Simulation summary

compound	symmetry	case	functional	result
Y$_2$OS$_2$	No. 14	N atom occupying an O lattice site	r2SCAN with HSE06 band edges	(2+/3+) triple donor level above the valence band 0.21 eV; (2+/3+) triple donor level below the conduction band 3.37 eV; (1+/2+) double donor level above the valence band 0.42 eV; (1+/2+) double donor level below the conduction band 3.16 eV; (1-/1+) transition level above the valence band 0.94 eV; (1-/1+) transition level below the conduction band 2.65 eV
Ca2MgMoO6	P21/c	(001) surface, ending in 2 O over MgMo, from the bulk band edges	DFT (r2SCAN)	ionization potential 6.90 eV
Mg2ZnS3	Cc	Li on Mg's site, site 4a at 0 0.08 0, in the growth that favours it most	r2SCAN with HSE06 band edges	E$_{form}$ (E$_F$ at midgap) 0.08 eV
CaCu$_3$Sn$_4$O$_{12}$	No. 204	-	DFT (r2SCAN)	magnetic moment 0.15 μB/atom